Computed values

With HSE06, we obtain for the (100) surface of RbMgMnCl6 [C2] (13.0 Å film) a magnetization M of 0.44 μB per atom.
With r²SCAN, we obtain for a Ru-for-Zn substitution (RuZn) (site 2 of 2) in 4H-zinc monosulfide (1-in-16 replacement) a net spin magnetic moment per cell of 2 μ_B and a max. atomic spin moment ms of 1.320 μ_B.
With HSE06, we obtain for Pb₄CdSeS₂Te₂ [C2/m] an alloy formation enthalpy from the R3̄m parent compounds Pb₄CdSe₃Te₂ and Pb₄CdS₃Te₂ of 0.149 meV/atom.
With WC, we obtain for the (100) surface of InAl4PSb4 [I-4] (14.4 Å film) an ionisation energy of 4.81 eV.